Simulation summary

## freestanding Hf0.5Zr0.5O2 membrane with (001) faces and 6 cation layers, derived from the polar oIII polymorph (Pca2_1), polar axis c, Hf and Zr in alternate planes, 1×2 cell, with 3 × (F⁻ added on the positive face and O replaced by F on the negative face) per 53 Å² cell
r2SCAN+rVV10 results
remark: not checked against measurements; it may have no barrier to the lower form; only metastable
interlayer spacing between cation layers 1 and 2 (numbered from the positively polarized surface): 2.525 angstrom
interlayer spacing between cation layers 2 and 3 (numbered from the positively polarized surface): 2.532 angstrom
interlayer spacing between cation layers 3 and 4 (numbered from the positively polarized surface): 2.538 angstrom
interlayer spacing between cation layers 4 and 5 (numbered from the positively polarized surface): 2.542 angstrom
interlayer spacing between cation layers 5 and 6 (numbered from the positively polarized surface): 2.542 angstrom